crystal; case; theory; remark; Al 2p3/2 relative binding energy (substrate line set to zero) [eV]
F/a-Al2O3 at 7.2 F atoms nm⁻²; "surface Al atom (bonded to 2 F and 3 O; 1.6 Å below the adsorbate-free surface's top heavy atom; one of 2 alike) beside reacted BCl3 (split into BCl2 (on O) and Cl (on Al)), adsorbate coverage of 0.90 per nm²"; PBEsol ΔSCF on r²SCAN+rVV10 geometries; "its lab check passed, but had no case like this; one small patch, and a learned potential made the glass; the surface is metastable, as it has a lower form; other products may be lower"; 0.72